Computed values

crystal, space group, method, result
GaAu2Ag2, Cmcm, r²SCAN, electric field gradient Vzz at Ga 7.00 ×10²¹ V/m²; electric field gradient asymmetry η at the gallium nucleus 0.39; magnitude of CQ(Ga) 29.0 MHz; highest NQR transition frequency for Ga 14.9 MHz
TiAg3Y3S8, R-3m, r²SCAN, electric field gradient Vzz at Ag -2.50 ×10²¹ V/m²; electric field gradient asymmetry η at the silver nucleus 0.37; electric field gradient Vzz at Y 3.38 ×10²¹ V/m²; electric field gradient asymmetry η at the yttrium nucleus 0.30; electric field gradient Vzz at Ti -0.057 ×10²¹ V/m²; electric field gradient asymmetry η at the titanium nucleus 0.00